DFT results

Lu4C3 (I-43d), on the lattice of Sc4C3 by GGA-PBEsol => calculated band gap 0.00 eV
Sn₃Si₆C (Imm2, No. 44), +3% biaxial strain in the (001) plane by HSE06 hybrid DFT => calculated band gap 0.00 eV
In₂Se (P3̄m1, No. 164), on the lattice of In2Te by GGA-PBEsol => calculated band gap 0.00 eV
BeCu₂Cl₄ (I4̄2m, No. 121), at 8 GPa by HSE06 hybrid DFT => calculated band gap 4.30 eV
Ti2HfIn (Cmmm) by HISS => calculated band gap 0.00 eV
Ca₅Cu (P4/mmm, No. 123) by BLYP => calculated band gap 0.00 eV
ordered Mg₀.₂₅Cd₀.₅Zn₀.₂₅Se (R3m, No. 160), on the lattice of MgCd2ZnS4 by HSE06 hybrid DFT => calculated band gap 2.23 eV
ordered K₂Se₀.₅Te₀.₅ (R3̄m, No. 166) by AM05 => calculated band gap 2.10 eV
CsLiGeF₆ (P312, No. 149), -1.5% biaxial strain in the (0001) plane by HSE06 hybrid DFT => calculated band gap 8.50 eV
K₂NaBr₃ (Immm, No. 71) by DD-PBE0 => calculated band gap 7.19 eV
Hf₂Zr₃Rh (R3̄m, No. 166) by r2SCAN meta-GGA => calculated band gap 0.00 eV
InGeSbSe4 (R3m) by HLE17 (remark: doubtful: the gap is so narrow that the bands may be crossed or inverted) => calculated band gap 0.13 eV
Pb₂HgS₃ (C2/m, No. 12) by HSE06 hybrid DFT => calculated band gap 1.17 eV
ordered Cd₀.₅Hg₀.₂₅Zn₀.₂₅Te (P4̄m2, No. 115) by PBE0@PBE => calculated band gap 1.86 eV
ordered Ga₀.₆Al₀.₄As₀.₂Sb₀.₈ (Imm2, No. 44), -0.75% uniaxial strain along [010] by GW (G₀W₀@HSE06) => calculated band gap 1.26 eV
Ga₅N₃Sb₂ (R3m, No. 160) by DFT-LDA => calculated band gap 0.00 eV
Au2AgZn (R-3m) by BLYP => calculated band gap 0.00 eV
Mo3Cu2Al3 (P3m1), on the lattice of Ta3Cu2Al3 by HSE06 hybrid DFT => calculated band gap 0.00 eV
NbMoAgAl5 (Pmm2) by HSE06 hybrid DFT => calculated band gap 0.00 eV
ordered Al₀.₇₅Ga₀.₂₅Te₀.₂₅Se₀.₅S₀.₂₅ (Pm, No. 6) by HSE06+D3(BJ) => calculated band gap 1.62 eV
ordered Hg₀.₇₅Cd₀.₂₅Te (P4̄3m, No. 215) by GGA-PBEsol => calculated band gap 0.00 eV
ordered In₀.₅Al₀.₅As₀.₂₅Sb₀.₇₅ (P4̄m2, No. 115) by GGA-PBEsol => calculated band gap 0.30 eV
CaCu₂SiS₄ (I4̄2m, No. 121) by PBE0 => calculated band gap 3.75 eV
HgGaSe (P-6m2) by HSE06 hybrid DFT => calculated band gap 0.39 eV
ordered AlAs₀.₅Sb₀.₅ (P4̄m2, No. 115), on the lattice of Ga2AsSb by PBE0 => calculated band gap 1.97 eV
BeO (P4₂/mnm, No. 136), at 5 GPa by HSEsol => calculated band gap 9.16 eV; vs lab value: BeO (P63mc) at ambient pressure: band gap = 10.6 eV
SbP₃O₄F₄ (P1, No. 1), on the lattice of AsP3O4F4 by HSE06+D3(BJ) (remark: doubtful: it relaxed to a cell whose proportions differ from the given one's by over 8%) => calculated band gap 4.77 eV
YAg5Sb (P4/mmm) by r2SCAN meta-GGA => calculated band gap 0.00 eV
Zr₄AsC₂S (P6̄m2, No. 187) by GGA-PBEsol => calculated band gap 0.00 eV
CaTc₂O₈ (P3̄m1, No. 164) by HSE06+D3 (remark: doubtful: it relaxed to a cell whose proportions differ from the given one's by over 8%) => calculated band gap 4.92 eV
Pb₃Zn₂HgTe₆ (C2/m, No. 12) by HSEsol => calculated band gap 0.00 eV
Sr₂BiSbO₆ (R3̄, No. 148) by r2SCAN meta-GGA => calculated band gap 2.76 eV